Computed values

## Cu2InBSe4 (I-4)
r²SCAN results
bulk modulus: 75 GPa

## monoclinic ZnCu2SiSe2S2 (No. 7), temperature: 600, bands: hse06, carriers: holes, doping: 19
AMSET without the carriers' screening of phonons (r²SCAN's bands fitted to HSE06's, with spin-orbit coupling) results
mobility of holes at 600 K by AMSET: 12 cm²/(V s)
mobility of holes at 600 K by AMSET along the second-best axis: 11 cm²/(V s)
share of polar phonons in the pure crystal's scattering of holes at 600 K: 97 %
rate at which polar phonons scatter holes in the pure crystal at 600 K: 122.0 per ps
mobility with 10¹⁹ holes per cm³ at 600 K by AMSET: 9 cm²/(V s)
conductivity with 10¹⁹ holes per cm³ at 600 K by AMSET: 15 S/cm

## orthorhombic TlNaS2 (No. 33)
r²SCANh results
theoretical band gap: 2.09 eV

## pyrophanite (manganese metatitanate) (No. 148), temperature: 300
HSE results
share of the heat-carrying phonons' scattering that is by four-phonon collisions at 300 K by the Boltzmann equation in HSE06: 7.8 %
free path beyond which half of the heat is carried at 300 K by the Boltzmann equation in HSE06: 38.9 nm

## Sr5Bi2Sb2 (Cmce)
r²SCAN results
bulk modulus: 33 GPa

## rhombohedral Ti4C3N (No. 166)
GGA-PBEsol results
phonon-limited resistivity at 300 K: 13.4 μΩ cm

## tetragonal TcSc2Ge2 (No. 127)
r²SCAN results
formation energy: -0.78 eV per atom

## monoclinic Mn2HgCuO6 (No. 12)
derived from displacements and Berry phases for the dielectric response (r²SCAN+U) results
lowest polar vibration: 71 cm⁻¹

## La4Ni2InB6 (Cmmm)
r²SCAN results
density: 6.25 g/cm³
energy above competing phases: 298 meV/atom
cohesive energy: 5.22 eV/atom
states at Fermi level: 0.51 per eV per atom

## hexagonal dysprosium indate (No. 185)
HSE results
volume: 13.9 Å³ per atom

## tetragonal Sr5Si2P (No. 140)
r²SCAN results
volume: 30.9 Å³ per atom

## CuAu-ordered AlInAs2
r²SCAN, from the elastic constants results
longitudinal sound speed of a polycrystal: 4.90 km/s
shear sound speed of a polycrystal: 2.75 km/s
Debye temperature from the elastic constants: 307 K

## ZnMoO4 (P2/c)
HSE results
theoretical least direct gap: 3.53 eV
expt.: band gap 3.22 eV (wolframite)

## trigonal Ho3N2Se (No. 164), spin-orbit: if heavy
linear response in r²SCAN results
electron-phonon coupling λ: 0.27

## LiMnVO4 (Cmcm), temperature: 300, mass of: Li, mass: 63.5
Boltzmann equation in PET-OMat, on a structure that the potential relaxed and DFT didn't, with Li's mass set to 63.5 results
share of the lattice thermal conductivity that is tunnelling between modes at 300 K by the Boltzmann equation in a learned potential, with one element's mass changed: 15.00 %
share of the heat-carrying phonons' scattering that is by four-phonon collisions at 300 K by the Boltzmann equation in a learned potential, with one element's mass changed: 15.0 %
free path beyond which half of the heat is carried at 300 K by the Boltzmann equation in a learned potential, with one element's mass changed: 11.0 nm
lattice thermal conductivity along a at 300 K by the Boltzmann equation in a learned potential, with one element's mass changed: 2.05 W/(m K)
lattice thermal conductivity along b at 300 K by the Boltzmann equation in a learned potential, with one element's mass changed: 2.94 W/(m K)
lattice thermal conductivity along c at 300 K by the Boltzmann equation in a learned potential, with one element's mass changed: 2.91 W/(m K)

## tetragonal Mn5Sr5O13 (No. 83)
r²SCAN+U results
remark: without LO-TO splitting
highest zone-center phonon: 682 cm⁻¹

## tetragonal ZrSc4N4 (No. 87)
r²SCAN results
formation energy: -1.89 eV per atom

## orthorhombic lithium tetrathioantimonate (No. 31)
r²SCAN results
density: 2.56 g/cm³
energy above competing phases: -30 meV/atom
cohesive energy: 3.38 eV/atom

## orthorhombic GaY3O (No. 63)
r²SCAN results
magnetic moment: 0.00 μB per atom

## trigonal Sn4SrO9 (No. 150)
HSE results
magnetic moment: 0.00 μB per atom

## tetragonal Cd4HgTe5 (No. 82)
HSE results
volume: 35.3 Å³ per atom

## chalcopyrite silver aluminum ditelluride
a photodiode's simulation (drift-diffusion, with HSE06's gap and AMSET on r²SCAN's bands) results
bandwidth-efficiency product: 0.00 GHz
quantum efficiency at 780 nm: 0.00 %

## tetragonal Re3Ta5 (No. 123), H_i
r²SCAN results
binding energy of one added H atom: -0.01 eV
volume that one added H atom takes up: 3.2 Å³
change of the cell's net moment with one H atom added: 0.00 μB

## tetragonal CuHfSiAs (No. 129)
r²SCAN results
density: 9.03 g/cm³
energy above competing phases: 12 meV/atom
cohesive energy: 5.04 eV/atom
states at Fermi level: 0.15 per eV per atom